{"formula": "Rh(hfac)(CO)2 adsorbed on Rh(111) precovered with 2.5 CH3 per nm²", "case": "1.57 nm² cell, hfac: hexafluoroacetylacetonate", "xc": "RPBE//rev-vdW-DF2", "remark": "the same calculation in rev-vdW-DF2 missed its lab check on clean surfaces; the search may have missed a lower arrangement of the layer", "adsorption energy ΔE_ads (exothermic negative) [eV]": -0.44, "change in E_ads with respect to the pristine surface (positive = less strongly bound) [eV]": -0.03}
{"formula": "amorphous CaMgSi2O6", "case": "reaction Ca-O + NH3 → Ca-NH2 + H-O of one molecule with one Ca-O bond, at one 2.36 Å bond picked as typical, with the attacked Ca bonded to 6 O, and the leaving O to 1 Si, 1 Mg and 1 Ca at angles of 104° and 129° to the bond", "xc": "r²SCAN+rVV10", "remark": "not checked against measurements; a learned potential made the glass; other bonds change too; the search is unsure in glasses with a metal", "reactant complex energy with respect to the isolated molecule and the empty glass [eV]": -0.49}